Y4PtZn [F-43m] by DFT (r2SCAN) => transport spin polarisation Pt (negative for minority spin) 0.00 %, minimum directional plasma frequency 1.51 eV, ωp (maximum over directions) 1.51 eV, ρλ figure of merit 40.6 10⁻¹⁶ Ω m², product of bulk resistivity and mean free path along the most favourable axis 40.6 10⁻¹⁶ Ω m², ρ × λ (worst-case axis) 40.6 10⁻¹⁶ Ω m²
cubic MgSiO3 perovskite by r²SCAN, without spin-orbit coupling, over all directions => conduction-band effective mass 0.47 m_e
V4InAlC2 [P-6m2] by DFT (r2SCAN) => rigidity modulus 126 GPa, Young's modulus (Y) 304 GPa
Ti3CAs [Cmcm] by isotropic Eliashberg theory in r²SCAN => isotropic Eliashberg Tc 0.0 K
Cu5O2(AsO4)2 [P-1] by r²SCAN+U with independent particles and r²SCAN+U's gap, at long wavelengths => IPA birefringence Δn(0) in the static limit 0.202, static refractive index in the independent-particle approximation 2.13
PbZrO4 [I41/a] by r²SCANh => enthalpy of formation -2.3 eV atom⁻¹
TmPd2Si(2 0 1) [Pnma] by DFT (r2SCAN) => surface energy σ 1.5 J m-2
ZnIn2GeN4 [Pmn21] by DFT (r2SCAN) => calculated bandgap 0.9 eV